{"compound": "Mg2Zn", "space_group": "I4/mcm, tetragonal", "method": "DFT (r2SCAN)", "remark": "without LO-TO splitting", "ω_max(Γ) [cm^-1]": 255}
{"compound": "HgSe3Zn2", "space_group": "I212121, orthorhombic", "method": "DFT (r2SCAN)", "remark": "without LO-TO splitting", "ω_max(Γ) [cm^-1]": 217}
{"compound": "lutetium borate", "space_group": "Pmmn, orthorhombic", "method": "DFT (r2SCAN)", "remark": "without LO-TO splitting", "ω_max(Γ) [cm^-1]": 1470}
{"compound": "trichromium silicide", "space_group": "Fm-3m, cubic", "system": "uniaxially strained by -0.8% along [001]", "method": "DFT (r2SCAN)", "remark": "doubtful; without LO-TO splitting", "ω_max(Γ) [cm^-1]": 362}
{"compound": "Al4As4BiGa", "space_group": "I-4m2, tetragonal", "method": "DFT (r2SCAN)", "remark": "without LO-TO splitting", "ω_max(Γ) [cm^-1]": 378}
{"compound": "Sn2Ge2SSe2Te", "space_group": "Pmm2", "method": "PET-MAD-S 1.6 (machine-learned potential)", "remark": "without LO-TO splitting", "ω_max(Γ) [cm^-1]": 212}
{"compound": "Al3Os4Si", "space_group": "P4/mmm, tetragonal", "system": "keeping the Fe4Al3Si lattice", "method": "PET-OMat-S (machine-learned potential)", "remark": "without LO-TO splitting", "ω_max(Γ) [cm^-1]": 483}
{"compound": "krypton", "space_group": "P63/mmc, hexagonal", "method": "rVV10", "remark": "without LO-TO splitting", "ω_max(Γ) [cm^-1]": 63}